First-principles data

| Compound | Symmetry | Case | Method | Result |
|---|---|---|---|---|
| monoclinic CoGeNiSi | P21, no. 4 | - | DFT (PBE) | lattice constant a 4.576 Å; b 4.554 Å; lattice parameter c 4.585 Å; theoretical density 7.591 g/cm^3; avg. NN distance r_NN 2.369 Å; β angle of the conventional unit cell 90.51 degrees |
| trigonal Si7Sn | P3m1, no. 156 | +3.6% uniaxial strain along [0001] | r2SCAN meta-GGA | atomic volume 22.3 Å^3/atom |